DFT results

PBEsol run on Cl at the asymmetric 35.4° grain boundary (1 -4 1)/(-11 -4 5) (Σ27) in L12 Al3Sc, lowest arrangement found, 1.88 solute atoms per nm² (remark: not checked against measurements; the solute changed the boundary's structure; counted from an added atom in the bulk, though it's lower there on a host's site; a lower structure may exist) finished: segregation energy from an interstitial site in bulk Al3Sc (negative if bound) (mean per solute atom) = -4.28 eV